First-principles data

DFT (PBEsol) predicts that TiIrCuAl [F$\bar{4}$3m] (remark: without LO-TO splitting) has a highest phonon wavenumber at q = 0 (without LO–TO splitting) of 305 cm-1.

DFT (PBEsol) predicts that InGa6P7 [I-4m2] (remark: without LO-TO splitting) has a highest phonon wavenumber at q = 0 (without LO–TO splitting) of 379 cm-1.

DFT (r2SCAN) gives BaSrTe2 [R3m] (remark: without LO-TO splitting) a highest phonon wavenumber at q = 0 (without LO–TO splitting) of 141 cm-1.

PET-OMat-S (machine-learned potential) predicts that SrCoS$_{2}$O$_{8}$ [C2/m] (remark: without LO-TO splitting) has a highest phonon wavenumber at q = 0 (without LO–TO splitting) of 1158 cm-1.

MACE-MPA-0 (machine-learned potential) predicts that TaVGe [I4/mmm] (remark: without LO-TO splitting) has a highest phonon wavenumber at q = 0 (without LO–TO splitting) of 291 cm-1.

DFT (r2SCAN) gives NiV$_{2}$O$_{6}$ (nickel metavanadate) [C2/m] (remark: doubtful: it relaxed to a cell whose proportions differ from the given one's by over 8%; without LO-TO splitting) a highest phonon wavenumber at q = 0 (without LO–TO splitting) of 990 cm-1.

PET-OMat-S (machine-learned potential) predicts that Mg$_{6}$In$_{2}$N [Fm$\bar{3}$m] (remark: without LO-TO splitting) has a highest phonon wavenumber at q = 0 (without LO–TO splitting) of 418 cm-1.

rVV10 predicts that PNO$_{2}$F$_{6}$ [C2/m] (at 2 GPa) (remark: without LO-TO splitting) has a highest phonon wavenumber at q = 0 (without LO–TO splitting) of 2310 cm-1.